{"compound": "GeSi₂", "space_group": "P3m1", "method": "GFN1-xTB (tight binding)", "elastic constant C44 [GPa]": 37.42, "Poisson's ratio (Hill average)": 0.277, "Vickers hardness (empirical estimate) [GPa]": 6.352, "longitudinal speed of sound in a polycrystal [km/s]": 6.589, "transverse speed of sound in a polycrystal [km/s]": 3.662, "elastic Debye temperature [K]": 428.7}
{"compound": "AgCuNi₄Sn₂", "space_group": "P4/mmm", "method": "SevenNet-l3i5 (machine-learned potential)", "remark": "doubtful: it relaxed to a cell whose proportions differ from the given one's by over 8%", "elastic constant C44 [GPa]": 55.82, "Poisson's ratio (Hill average)": 0.385, "longitudinal speed of sound in a polycrystal [km/s]": 4.427, "transverse speed of sound in a polycrystal [km/s]": 1.914, "elastic Debye temperature [K]": 266.3}
{"compound": "Ag", "method": "PBE", "elastic constant C44 [GPa]": 41.00, "experiment": "C44 = 46.1 GPa (fcc, 298 K)"}
{"compound": "HfS₇SeSn₃", "space_group": "P3m1", "method": "SevenNet-0+D3(BJ) (machine-learned potential)", "elastic constant C44 [GPa]": 8.70}
{"compound": "Hg₃Te₄Zn", "space_group": "P-4m2", "method": "PET-OMAD-S (machine-learned potential)", "elastic constant C44 [GPa]": 20.76, "Poisson's ratio (Hill average)": 0.349, "longitudinal speed of sound in a polycrystal [km/s]": 2.873, "transverse speed of sound in a polycrystal [km/s]": 1.384, "elastic Debye temperature [K]": 144.6}
{"compound": "HfTaVN3", "space_group": "P3m1", "method": "PET-OMat-S (machine-learned potential)", "elastic constant C44 [GPa]": 167.1, "Poisson's ratio (Hill average)": 0.316, "longitudinal speed of sound in a polycrystal [km/s]": 5.807, "transverse speed of sound in a polycrystal [km/s]": 3.012, "elastic Debye temperature [K]": 458.7}
{"compound": "In2GaAsSb2", "space_group": "P3m1", "method": "optB88-vdW", "remark": "doubtful", "elastic constant C44 [GPa]": 19.18, "Poisson's ratio (Hill average)": 0.299, "Vickers hardness (empirical estimate) [GPa]": 2.894, "longitudinal speed of sound in a polycrystal [km/s]": 3.567, "transverse speed of sound in a polycrystal [km/s]": 1.910, "elastic Debye temperature [K]": 198.9}
{"compound": "Cd2SeTe", "space_group": "P3m1", "method": "LDA", "elastic constant C44 [GPa]": 12.46, "Poisson's ratio (Hill average)": 0.363, "longitudinal speed of sound in a polycrystal [km/s]": 3.433, "transverse speed of sound in a polycrystal [km/s]": 1.592, "elastic Debye temperature [K]": 170.9}
{"compound": "Cu", "space_group": "Fm-3m", "method": "PBEsol", "elastic constant C44 [GPa]": 91.33, "Poisson's ratio (Hill average)": 0.342, "longitudinal speed of sound in a polycrystal [km/s]": 5.129, "transverse speed of sound in a polycrystal [km/s]": 2.516, "elastic Debye temperature [K]": 373.2, "experiment": "C44 = 75.4 GPa (single crystal, 298 K, adiabatic), Poisson's ratio = 0.343 (annealed), longitudinal speed of sound = 4.66 km/s (ultrasonic), transverse speed of sound = 2320 m/s (A1 (fcc)), Debye temperature = 344 K (fcc, 0 K, from elastic constants)"}
{"compound": "GaIn₂PSb₂", "space_group": "P3m1", "method": "PET-MAD-S 1.6 (machine-learned potential)", "elastic constant C44 [GPa]": 23.04, "Poisson's ratio (Hill average)": 0.285, "Vickers hardness (empirical estimate) [GPa]": 3.759, "longitudinal speed of sound in a polycrystal [km/s]": 3.940, "transverse speed of sound in a polycrystal [km/s]": 2.160, "elastic Debye temperature [K]": 231.3}
{"compound": "SeZn", "space_group": "P6₃mc", "system": "on the lattice of ZnS", "method": "SevenNet-0 (machine-learned potential)", "elastic constant C44 [GPa]": 13.70}
{"compound": "TiNi2Sb", "space_group": "P63/mmc", "method": "SevenNet-0 (machine-learned potential)", "elastic constant C44 [GPa]": 18.07, "Poisson's ratio (Hill average)": 0.444, "longitudinal speed of sound in a polycrystal [km/s]": 4.573, "transverse speed of sound in a polycrystal [km/s]": 1.451, "elastic Debye temperature [K]": 199.7}
{"compound": "AlO₆Sc₃", "space_group": "R-3", "method": "MACE-MPA-0 (machine-learned potential)", "elastic constant C44 [GPa]": 91.14, "Poisson's ratio (Hill average)": 0.291, "longitudinal speed of sound in a polycrystal [km/s]": 8.744, "transverse speed of sound in a polycrystal [km/s]": 4.749, "elastic Debye temperature [K]": 706.9}
{"compound": "InY3Al2N6", "space_group": "P3m1", "method": "PET-OMAD-S (machine-learned potential)", "elastic constant C44 [GPa]": 16.09}
{"compound": "PrMnO2S", "space_group": "P4/mmm", "method": "PET-OMat-S (machine-learned potential)", "elastic constant C44 [GPa]": 29.54, "Poisson's ratio (Hill average)": 0.303, "longitudinal speed of sound in a polycrystal [km/s]": 5.813, "transverse speed of sound in a polycrystal [km/s]": 3.089, "elastic Debye temperature [K]": 415.3}
{"compound": "HgSeTeZn", "space_group": "P3m1", "method": "PET-OMAD-S+D3(BJ) (machine-learned potential)", "elastic constant C44 [GPa]": 13.20, "Poisson's ratio (Hill average)": 0.396, "longitudinal speed of sound in a polycrystal [km/s]": 3.041, "transverse speed of sound in a polycrystal [km/s]": 1.261, "elastic Debye temperature [K]": 141.1}